Simulation summary

formula, space group, system, theory, remark, result, expt.
Ga3 Sr2, Cmcm, "(001) slab, 8.6-Å-thick slab", r²SCAN+D3(BJ), -, surface energy σ 1.02 J m⁻², -
magnetite (Fe3O4), Fd-3m, -, DFT-HSE06, -, average DOS within approximately ±0.4 eV of the Fermi level 0.227 states/eV per atom; degree of spin polarisation around EF -100 %; highest spin moment of any atom 4.016 μ_B, "ordered moment 3.82 μB (for Fe, A site, polarized neutron diffraction)"
H4 Ni1 Rb2, I4/mmm, -, DFT-r2SCAN, -, CBM effective mass 0.68 m_e, -
D022 VPd3, I4/mmm, -, v2-sregTM, not the ground state, magnetic moment per atom 0.15 μ_B/atom, -
K2NaGaI4, P2/m, -, DFT-PBEsol, -, GH 7.40 GPa; Young's modulus E in the Hill approximation 19.14 GPa; isotropic Poisson ratio (VRH) 0.293, -
C1 Cr1 Ga1 Ta1, P-3m1, -, DFT-PBEsol, -, formation energy per atom -0.36 eV atom⁻¹, -
ordered CdGe0.5Si0.5P2, I-4, -, DFT-PBEsol, -, calculated E_gap 1.26 eV, -
Co4 Ga3 Ta1, I4/mmm, "(100) slab, 6.1-Å-thick slab", PBEsol+DMFT, -, maximum long-time d-shell magnetic moment in the paramagnetic phase 0.426 μ_B; largest equal-time local magnetic moment of any d shell 1.483 μ_B; m*/m_band 1.601, -
ordered Na0.5Li0.5O, P6_3/mmc, "(11-20) slab, 4.9-Å-thick slab", WC, doubtful: it includes the strain energy of another functional's geometry, surface energy σ 0.88 J m⁻², -
ordered Zr0.75Ti0.25Te2, R-3m, "two-dimensional (2D) nanosheet, 1L", HSE06+D3(BJ), -, E_vac − EF 4.91 eV, -
Fe1 Ni8 Pt2, -, "film with its surfaces parallel to the (100) planes, ca. 12 Å thick, in the ordered crystal's own setting, outermost Pt sites occupied by Mn", DFT-r2SCAN, -, average DOS within approximately ±0.2 eV of the Fermi level 0.905 states/eV per atom; degree of spin polarisation around EF -63.38 %; highest spin moment of any atom 4.061 μ_B, -
Ba1 Ge2 Sb2, C2/m, -, SevenNet-0 (machine-learned potential), -, compression modulus 28 GPa, -